Simulation summary

[r²SCAN] monoclinic Nb₂Sr₃As₄ in C2/m, #12: energy relative to the most stable decomposition products = 118 meV/atom, D(EF) = 0.34 per eV per atom
[r²SCAN] Co8NiGe in Cmmm, (151) surface: surface energy per unit area = 2.04 J m⁻²
[r²SCAN] hexagonal tungsten mononitride in P6₃mc, #186: total magnetic moment per atom = 0.00 μ_B/atom
[r²SCAN] Co4RhPt3 in P4/mmm: total magnetic moment per atom = 1.31 μ_B/atom
[r²SCAN] trigonal tantalum dioxide fluoride in P3₁21, #152: average volume per atom = 15.0 A^3/atom
[r²SCAN] monoclinic IrZrYO₆ in P2/c, #13: largest atom-resolved magnetic moment = 0.78 μB, volume magnetization μ0M = 0.00 T, min(E_non-FM) − EFM = -15 meV per magnetic atom
[r²SCAN+U] triclinic CrNi₂GeO₆ in P1, #1: formation energy from the elements = -1.67 eV per atom
[r²SCAN] rhombohedral Zn₃MnHf₂ in R-3m, #166: average volume per atom = 16.2 A^3/atom